| Compound | Space group | System | Theory | Remark | Result |
|---|---|---|---|---|---|
| Ti4Ru2Fe4Ir2Zn3Ga | Fmm2 | at 2 GPa | r2SCAN meta-GGA | doubtful | density of states within about 0.4 eV of the Fermi level 0.653 states/eV per atom; spin polarisation near the Fermi level -43.65 %; largest spin moment on one atom 2.380 μB |
| Hf₂RuNiBi₂ | I4̄2d | - | HLE17 | doubtful: the gap is so narrow that the bands may be inverted | hole mass (harmonic mean over directions) 0.345 m_e |
| Pb₄Cd₂Se₃Te₃ | Cm | at 3 gigapascals | HSE06 hybrid DFT | - | calculated smallest direct gap 1.143 eV |
| B2 neptunium arsenide | - | - | DFT (PBEsol) | - | Poisson's ratio (Hill average) 0.370; longitudinal speed of sound in a polycrystal 3.429 km/s; transverse speed of sound in a polycrystal 1.557 km/s; elastic Debye temperature 191.8 K |
| Sr₂AlNbO₆ (strontium aluminum niobate) | Fm3̄m | (001) in-plane biaxial strain of +1.5% | LMBJ | doubtful | hole mass (harmonic mean over directions) 1.351 m_e |
| Ti₂Pd₅Cu | I4/mmm | keeping the Mn₂Pd₅Cu lattice | r2SCAN meta-GGA | - | density of states within about 0.2 eV of the Fermi level 0.691 states/eV per atom; spin polarisation near the Fermi level 83.15 %; largest spin moment on one atom 0.519 μB |
| Sc₃Sn | Pm3̄m | keeping the Ti₃Sn lattice | MACE-MPA-0 (machine-learned potential) | - | bulk modulus 151 GPa |
| Cu₂Ti₃O₈ | C2/m | - | TASK | - | net moment 0.15 μB per atom |
| Zn₂Ge₂AsP₂Sb | P1 | - | DFT (PBEsol) | - | volume 22.3 Å³ per atom |
| SrLu₂HfO₆ | R3̄ | (0001) in-plane biaxial strain of +2% | r²SCANh | - | calculated band gap 5.06 eV |
| MoRu₂Ni | P4/mmm | under uniaxial strain of +1.6% in the [100] direction | HSE12 | - | density of states within about 0.2 eV of the Fermi level 0.329 states/eV per atom; mean Fermi velocity 8.211 10⁵ m/s |
| Ga₂Sn₄BiAs | Aem2 | (001) in-plane biaxial strain of +3.6% | HSE06 hybrid DFT | - | calculated band gap 0.00 eV |
| MgZrPd₂ | P4/mmm | - | r2SCAN meta-GGA | - | density of states within about 0.4 eV of the Fermi level 0.701 states/eV per atom |
| Dy2O3 | P-3m1 | - | DFT (PBEsol) | - | net moment 2.00 μB per atom |
| RbMoO₃Cl | P2₁/m | - | DFT (PBEsol) | doubtful: it relaxed to a cell whose proportions differ from the given one's by over 8% | volume 22.6 Å³ per atom |
| La₃Au₂Sn₄ | C2/m | - | DFT (PBEsol) | - | density of states within about 0.2 eV of the Fermi level 0.517 states/eV per atom; shear modulus (Hill average) 33.25 GPa; Young's modulus (Hill average) 85.73 GPa; Poisson's ratio (Hill average) 0.289; longitudinal speed of sound in a polycrystal 3.568 km/s; transverse speed of sound in a polycrystal 1.943 km/s |